DFT results

When gallium arsenide (F4̄3m) (sheared along [11̄0] on (110), cell otherwise free to relax) is calculated with r2SCAN meta-GGA, the shortest Ga-As distance (among the unstrained crystal's neighbours, at the highest stress) is 2.49 Å and the longest Ga-As distance (among the unstrained crystal's neighbours, at the highest stress) is 2.52 Å.